{"formula": "orthorhombic TiTa2NbCo8", "sg": "Pmm2", "case": "neutral Ti-on-Co antisite defect (Ti_Co) (site 4 of 4), 24-atom cell, μi = μi(pure element)", "xc": "DFT (PBEsol)", "energy of formation [eV]": -0.1}
{"formula": "monoclinic HfSn3S4Se2Te2", "sg": "Cm", "xc": "DFT-LDA", "remark": "doubtful: it includes the strain energy of another functional's geometry", "energy of mixing ΔE_mix (reference states: Hf2S2SeTe and Sn2S2SeTe, both in space group Pm) [meV atom⁻¹]": 25.55}
{"formula": "orthorhombic MnAl2Ge", "sg": "Cmcm", "xc": "DFT (PBEsol)", "a [Å]": 3.817, "unit cell dimension b [Å]": 7.643, "cell length c [Å]": 7.871, "ρ_calc [g/cm³]": 5.251, "average nearest-neighbor distance ⟨dNN⟩ [Å]": 2.476, "shortest interatomic distance d_min [Å]": 2.385}
{"formula": "orthorhombic Ta5Mo", "sg": "Cmmm", "case": "(010) face, d_slab = 13.8 Å", "xc": "DFT (r2SCAN)", "average nearest-neighbor distance ⟨dNN⟩ [Å]": 2.771, "separation of the film's two opposite outermost atomic planes [Å]": 11.51, "shortest interatomic distance d_min [Å]": 2.716}
{"formula": "USbTe", "sg": "P4/nmm", "case": "(100) surface, 10.6 Å film", "xc": "DFT-LDA", "remark": "doubtful: it includes the strain energy of another functional's geometry", "surface formation energy [J/m2]": 1.1}
{"formula": "hexagonal CaY2Ag6", "sg": "P6/mmm", "case": "neutral Y-on-Ag antisite defect (Y_Ag), 27-atom cell, μi = μi(pure element)", "xc": "vdW-DF-cx", "remark": "doubtful: it includes the strain energy of another functional's geometry", "energy of formation [eV]": 0.7}
{"formula": "tetragonal Ba2Ag3GaAl4", "sg": "P-4m2", "case": "Mg at the Ag position (Mg_Ag) (4-fold site), 8.33% Mg doping", "xc": "r2SCAN+SOC", "density of states within about 0.4 eV of the Fermi energy [states/eV per atom]": 0.521}
{"formula": "tetragonal La5Ag4Al", "sg": "P4/mmm", "case": "(101) face, d_slab = 11.0 Å", "xc": "DFT (r2SCAN)", "average nearest-neighbor distance ⟨dNN⟩ [Å]": 3.131, "separation of the film's two opposite outermost atomic planes [Å]": 10.63, "shortest interatomic distance d_min [Å]": 2.952}
{"formula": "monoclinic Ti5Pt3Ni2Ge5", "sg": "C2", "xc": "hybrid DFT (HSE06)", "computed largest energy gap near the Fermi level [eV]": 1.013, "computed E_gap (HOMO-LUMO) [eV]": 1.013}
{"formula": "monoclinic RbCl2F", "sg": "Cm", "case": "S at the F position (S_F), 1 of 9 replaced", "xc": "DFT (PBEsol)", "energy of substitution [eV]": 3.3}
{"formula": "tetragonal Sc4SiSe3", "sg": "I4/mmm", "case": "neutral vacancy on the Se sublattice (V_Se) (site 2 of 2), 32-atom cell, μi = μi(pure element)", "xc": "hybrid DFT (HSE06)", "remark": "doubtful: it includes the strain energy of another functional's geometry", "energy of formation [eV]": 4.2}
{"formula": "Ca3Ni2Zn2Sb4", "sg": "P-3m1", "case": "neutral Ni vacancy, 33-atom cell", "xc": "MGGAC", "density of states within about 0.4 eV of the Fermi energy [states/eV per atom]": 0.453, "DOS spin polarization near EF [%]": -28.87, "total spin moment ms of the cell [Bohr magnetons]": 1.986, "maximum local spin moment [Bohr magnetons]": 0.352}
{"formula": "trigonal CuZnO2", "sg": "P3m1", "xc": "SevenNet-l3i5 (machine-learned potential)", "bulk modulus K [GPa]": 110}
{"formula": "tetragonal CaLa", "sg": "P4/nmm", "case": "(110) face, d_slab = 10.5 Å", "xc": "DFT (PBEsol)", "remark": "doubtful", "density of states within about 0.2 eV of the Fermi energy [states/eV per atom]": 1.547}
{"formula": "orthorhombic Ti2VSi2Ge", "sg": "Cmmm", "case": "(010) face, d_slab = 12.8 Å", "xc": "DFT (PBEsol)", "work function Φ [eV]": 3.9}
{"formula": "rhombohedral SrUO4", "case": "(11-20) face, d_slab = 5.8 Å", "xc": "hybrid DFT (HSE06)", "computed lowest direct bandgap [eV]": 3.350}
{"formula": "L21 VRu2Ga", "case": "Fe at the Ru position (Fe_Ru), 1 of 16 replaced", "xc": "DFT-LDA", "density of states within about 0.4 eV of the Fermi energy [states/eV per atom]": 0.373}
{"formula": "Li4SeO5", "sg": "C2/c", "case": "V substituting for Se, 1 in 4", "xc": "SCAN", "total spin moment ms of the cell [Bohr magnetons]": 1, "maximum local spin moment [Bohr magnetons]": 0.513}
{"formula": "tetragonal U2Ir2Sn", "sg": "P4/mbm", "case": "(100) face, d_slab = 11.4 Å", "xc": "PBEsol+SOC", "remark": "doubtful", "density of states within about 0.2 eV of the Fermi energy [states/eV per atom]": 2.125, "maximum local spin moment [Bohr magnetons]": 1.732, "largest single-atom μ_orb (magnitude) [Bohr magnetons]": 2.236}
{"formula": "TaWSi4", "sg": "C2/m", "case": "Ge substituting for Si (next to 5 Si, 4 Ta and 1 W), 1 in 24", "xc": "PET-OMAD-S (machine-learned potential)", "energy of substitution [eV]": 0.6}
{"formula": "rhombohedral ZrGe2N4", "sg": "R3m", "case": "Ga at the Ge position (Ga_Ge) (3-fold site), 1 of 8 replaced", "xc": "DD-RSH-CAM", "remark": "doubtful: the moment doesn't fit the electron count, so bands are partly filled on this k-mesh", "computed largest energy gap near the Fermi level [eV]": 2.038, "computed E_gap (HOMO-LUMO) [eV]": 0.000, "total spin moment ms of the cell [Bohr magnetons]": 0.750, "maximum local spin moment [Bohr magnetons]": 0.066}
{"formula": "Y2ScN3", "sg": "Immm", "xc": "DFT (PBEsol)", "volume per atom [Å^3/atom]": 13}
{"formula": "tetragonal MgSc5Ni4", "sg": "P4/mmm", "case": "(110) face, d_slab = 8.9 Å", "xc": "HISS", "work function Φ [eV]": 3.4}
{"formula": "monoclinic La2Pd2Zn", "sg": "C2/m", "xc": "DFT (PBEsol)", "ΘD (elastic) [K]": 199.8}
{"formula": "trigonal Zr2Sn2S5Se3", "sg": "P3m1", "case": "P at the S position (P_S) (site 4 of 5), 1 of 20 replaced", "xc": "optB86b-vdW", "remark": "doubtful: it includes the strain energy of another functional's geometry", "energy of substitution [eV]": 2.7}
{"formula": "CdZn5Se3Te3", "sg": "Cm", "case": "P substituting for Se (site 2 of 3), 1 in 9", "xc": "DFT (r2SCAN)", "a [Å]": 15.70, "unit cell dimension b [Å]": 4.193, "cell length c [Å]": 9.969, "average distance from the dopant site to its 4 nearest neighbors [Å]": 2.387, "change in average atomic volume [%]": -0.763}
{"formula": "Ga2B3P5", "sg": "Cm", "xc": "DFT (r2SCAN)", "mean B–neighbor distance (4 nearest neighbors) [Å]": 2.020}
{"formula": "TaVWSi6", "sg": "Fmm2", "case": "(010) surface, 7.9 Å film", "xc": "DFT (r2SCAN)", "average nearest-neighbor distance ⟨dNN⟩ [Å]": 2.484, "separation of the film's two opposite outermost atomic planes [Å]": 6.320, "shortest interatomic distance d_min [Å]": 2.444}
{"formula": "trigonal Hf6CuAs2", "sg": "P31m", "case": "neutral vacancy on the Hf sublattice (V_Hf) (11-fold site), 27-atom cell, μi = μi(pure element)", "xc": "r2SCAN+rVV10", "remark": "doubtful: it includes the strain energy of another functional's geometry", "energy of formation [eV]": 3.2}
{"formula": "Zn10S2TeSe7", "sg": "C2", "case": "middle pair", "xc": "hybrid DFT (HSE06)", "remark": "doubtful: the cell, or its vacuum, may be too small for this result", "pair binding energy (negative = bound) [eV]": -0.021}
{"formula": "Ti2ZnAl3", "case": "slab model of the (100) surface, roughly 8 angstroms thick, using the ordered phase's crystallographic axes, outermost aluminum atoms replaced by tin", "xc": "DFT (r2SCAN)", "density of states within about 0.2 eV of the Fermi energy [states/eV per atom]": 0.548}
{"formula": "orthorhombic PbTe2", "sg": "Pnnm", "case": "(001) face, d_slab = 9.5 Å", "xc": "hybrid DFT (HSE06)", "VBM depth below vacuum [eV]": 4.7}